Simulation summary

* Sr₅Ca₂ (space group C2/m), La_Ca, 1 out of 8: DFT-r2SCAN density of states within about 0.4 eV of the Fermi level 1.262 states/eV per atom